{"compound": "SO + F⁻ channel of DEA to gaseous SOF", "method": "CCSD(T)//ωB97X-D3(BJ)", "remark": "not checked against measurements", "thermochemical threshold energy at 0 K [eV]": 0.26}
{"compound": "bare (101)-oriented anatase TiO2 substrate", "system": "ordered monolayer of the alcohol C8H18O (R-OH → RO* + H*, R = octyl, H* on a surface anion), molecules packed at 2.58 per nm², 1 to a cell", "method": "rev-vdW-DF2", "remark": "this kind of calculation missed its lab check; protons moved, so the layer isn't quite the equation's product", "monolayer thickness (from the uncoated surface's top atom to the molecules', not counting H) [Å]": 5.9}